| Compound | Space group | Functional | Remark | Formation energy [eV/atom] |
|---|---|---|---|---|
| SnAgBaNaTeS3 | P1, triclinic | LDA | doubtful: it includes the strain energy of another functional's geometry | -0.93 |
| GePb9 | R3m, rhombohedral | OFR2 | doubtful: it includes the strain energy of another functional's geometry | 0.25 |